Crystal & Space group & Theory & Remark & Heat of formation [eV atom⁻¹] & experimental value \\
\hline
Mn4GaAlC2 & P-6m2 & MACE-MPA-0 (machine-learned potential) & - & -0.2 & - \\
rock-salt ScN & Fm-3m & PBE & - & -2.0 & formation enthalpy = -68 kcal/mol (298 K) \\
SnSi4Ge5 & I-4m2 & PBE & - & 0.1 & - \\
HfTa$_{3}$C$_{2}$N$_{2}$ & P3m1, No. 156 & LDA & doubtful: it includes the strain energy of another functional's geometry & -0.9 & - \\
Ca$_{3}$SiS & P3m1, No. 156 & revPBE & - & -0.8 & - \\
Ca$_{3}$Cu$_{2}$O$_{4}$Cl$_{2}$ & I4/mmm, No. 139 & r2SCAN+D3(BJ) & - & -2.3 & - \\
Au$_{4}$NBr & P$\bar{4}$3m, No. 215 & PET-OMat-S (machine-learned potential) & - & 0.5 & - \\
hexagonal CdSe & - & SevenNet-0+D3(BJ) (machine-learned potential) & - & -0.6 & formation enthalpy = -136 kJ/mol \\
TaTi$_{2}$VSi$_{4}$ & Pmmm, No. 47 & revPBE & doubtful: it includes the strain energy of another functional's geometry & -0.4 & - \\
Ca2AlTaO6 & P4/mmm & rev-vdW-DF2 & doubtful: it includes the strain energy of another functional's geometry & -3.2 & - \\
SnGeSi$_{2}$O$_{8}$ & Pm, No. 6 & PBE & doubtful: it includes the strain energy of another functional's geometry & -1.9 & - \\
BaGa$_{2}$H$_{2}$ & P$\bar{3}$m1, No. 164 & PET-OMat-S (machine-learned potential) & - & -0.4 & - \\
ordered Sr$_{0.5}$Ca$_{0.5}$O & R$\bar{3}$m, No. 166 & PBE & - & -3.0 & - \\
AlNbO$_{4}$ & Pmma, No. 51 & PBE & - & -2.7 & - \\
ordered Zr$_{0.2}$Hf$_{0.8}$N & Immm, No. 71 & SCAN & doubtful: it includes the strain energy of another functional's geometry & -2.0 & - \\
ordered Ge$_{0.75}$Si$_{0.25}$ & P3m1, No. 156 & PBEsol & - & 0.0 & - \\